Calculated properties

formula	space group	system	method	remark	surface energy σ [J/m²]
Y3RuIn3Ge2	P-62m	(10-10) surface, 12.5 Å film	DFT (LDA)	doubtful: it includes the strain energy of another functional's geometry	1.29
ordered In₀.₅Al₀.₅As₀.₅Sb₀.₅(100)	Pmn2₁	d_slab = 10.8 Å	DFT (LDA)	doubtful: it includes the strain energy of another functional's geometry	0.60
Ga₆Sn(101)	P4/nbm	d_slab = 11.8 Å	DFT-PBEsol	-	0.59
Pb₃Sn₂SeTe₄(110)	I4/mmm	d_slab = 9.5 Å	DFT-r2SCAN	-	0.24
SrCa2N2	P-3m1	(11-20) surface, 5.9 Å film	DFT-HSE06	-	1.19
Ni₅As(110)	C2/m	d_slab = 12.2 Å	DFT-HSE06	doubtful: it includes the strain energy of another functional's geometry	1.70
NbNi2	P63/mmc	(10-10) surface, 8.2 Å film	DFT-r2SCAN	-	2.52
NbMoSi	P-62m	(10-10) surface, 6.0 Å film	r2SCAN+SOC	-	2.84
Zn6S5Te	C2	(100) surface, 5.8 Å film	HISS	doubtful: it includes the strain energy of another functional's geometry	0.53
BiAlO₃(001)	Pcca	d_slab = 14.7 Å	DFT-PBEsol	-	1.54
Zr₃NO(0001)	R3̄	d_slab = 5.2 Å	SOGGA	doubtful: it includes the strain energy of another functional's geometry	1.77
CdZn4S2Se3	R3m	(11-20) surface, 7.9 Å film	Stillinger-Weber (force field)	-	0.96
Nb₅Ir₄Pd(101)	P4/mmm	d_slab = 11.2 Å	SOGGA	doubtful: it includes the strain energy of another functional's geometry	3.07
Ta₂Pd₄Au₃(001)	C2/m	d_slab = 16.3 Å	DFT-HSE06	doubtful: it includes the strain energy of another functional's geometry	1.69
Au2AgAl	P4/mmm	(110) surface, 6.6 Å film	AM05	doubtful: it includes the strain energy of another functional's geometry	1.20
HfS2	Fd-3m	(001) surface, 12.8 Å film	DFT-HSE06	-	0.56